Calculated properties

compound	method	d_min (film–substrate) [angstrom]	potential step due to the interface dipole [eV]
Mo₂GaC(0001) (P6₃/mmc) on top of Si₃Ge(112) (P4̄m2) [diamond structure (110)]	r²SCAN+rVV10	2.46	-0.0392
rhodium silicide (110) (P2₁3) on top of germanium selenide (100) (Pnma), lattice match 2	r²SCAN+rVV10	2.52	0.534